Computed values

compound	symmetry	system	functional	result
orthorhombic AlNbO₄ (aluminium niobate)	Pbcn, No. 60	(010) facet, slab thickness = 11.3 Å	PBEsol	CBM depth below vacuum 4.09 eV
monoclinic Mg₈S₆TeSe	Pm, No. 6	-	PBEsol	density ρ 2.555 g/cm3; mean nearest-neighbor separation 2.473 Å; a-axis length 9.649 Å; b 4.123 Å; lattice parameter c 9.722 Å; cell angle beta (conventional cell) 94.33 deg
hexagonal ordered Ta₀.₅Nb₀.₅C	P6̄, No. 174	Pb atom occupying a Ta lattice site (3-fold site), 16.7% Pb doping	PBEsol	density of states N(E) averaged over approximately EF ± 0.4 eV 0.417 states/eV per atom
CoGe	-	(100) film, about 11 Å thick	r2SCAN	density of states N(E) averaged over approximately EF ± 0.2 eV 0.623 states/eV per atom
MgCd2ZnHg2O6	Cm	-	PBEsol	mean bond length at the Zn site for 4-fold coordination 1.990 Å; mean bond length at the Hg site for 4-fold coordination 2.265 Å
SnSSe	P3m1	sheet, 2 layers	HSE06@PBE	calculated min. direct gap 1.859 eV
orthorhombic CoNiGeSi	Pmc2₁, No. 26	(010) facet, slab thickness = 5.9 Å	PBE	electron work function 4.27 eV
trigonal HfB₂ (hafnium diboride)	P3̄m1, No. 164	-	LAK	density of states N(E) averaged over approximately EF ± 0.4 eV 0.080 states/eV per atom